{"compound": "TiSnSe4", "space_group": "P2221, orthorhombic", "system": "superlattice with a 2 + 2 repeat", "method": "LAK", "orientationally averaged effective hole mass (harmonic average) [m₀]": 1.181}
{"compound": "Zn2PI", "system": "sheet, two layers, turned 180°, I over I", "method": "PET-MAD-S 1.6+D3(BJ) (machine-learned potential)", "interlayer binding energy of the bilayer [J/m2]": 0.310}
{"compound": "WSeTe", "system": "2D slab, 2L, θ = 180°, Te-over-hollow registry", "method": "vdW-DF", "remark": "doubtful", "ionization energy [eV]": 5.57}
{"compound": "WRu2Co", "space_group": "P-6m2, hexagonal", "method": "DFT (r2SCAN)", "magnetization M [Bohr magnetons per atom]": 0.60}